crystal	space group	functional	result
Sc2InAl2	P4/mbm, no. 127	r²SCAN	interband ε2 (3 eV) 16; interband ε2 (5 eV) 10
La2Zn2Si3	Cmcm, no. 63	r²SCAN	interband ε2 (0.5 eV) 80; interband ε2 (0.75 eV) 66; interband ε2 (1 eV) 47; interband ε2 (1.25 eV) 33; interband ε2 (1.5 eV) 24; interband ε2 (2 eV) 18
Ni2IrZn3	P-3m1, no. 164	r²SCAN	interband ε2 (0.5 eV) 47; interband ε2 (0.75 eV) 42; interband ε2 (1 eV) 36; interband ε2 (1.25 eV) 31; interband ε2 (1.5 eV) 28; interband ε2 (2 eV) 18
YMg4Ag	P-62m, no. 189	r²SCAN	interband ε2 (3 eV) 9.8; interband ε2 (5 eV) 2.9
CaLaMg4Ir2	Amm2, no. 38	r²SCAN	interband ε2 (3 eV) 12; interband ε2 (5 eV) 4.1
Nb2Rh5Pt5	C2/m, no. 12	r²SCAN	interband ε2 (3 eV) 26; interband ε2 (5 eV) 6.8
Ca2Pt4Ge3As	P-4m2, no. 115	r²SCAN	interband ε2 (0.5 eV) 60; interband ε2 (0.75 eV) 47; interband ε2 (1 eV) 36; interband ε2 (1.25 eV) 32; interband ε2 (1.5 eV) 20; interband ε2 (2 eV) 12
SrAuBi3	Pmn2_1, no. 31	r2SCAN+rVV10	interband ε2 (3 eV) 13; interband ε2 (5 eV) 6.1
Ca2Ir2Ge2C	C2/m, no. 12	r²SCAN	interband ε2 (0.5 eV) 30; interband ε2 (0.75 eV) 26; interband ε2 (1 eV) 20; interband ε2 (1.25 eV) 18; interband ε2 (1.5 eV) 16; interband ε2 (2 eV) 13
La2Pd3CuSi4	P-4m2, no. 115	r²SCAN	interband ε2 (3 eV) 9.1; interband ε2 (5 eV) 7.1
Zr5Ru6In	Immm	r²SCAN	interband ε2 (0.5 eV) 25; interband ε2 (0.75 eV) 23; interband ε2 (1 eV) 24; interband ε2 (1.25 eV) 29; interband ε2 (1.5 eV) 28; interband ε2 (2 eV) 23
Ba2MgZn4Sn3	P-4m2, no. 115	r²SCAN	interband ε2 (3 eV) 19; interband ε2 (5 eV) 5.5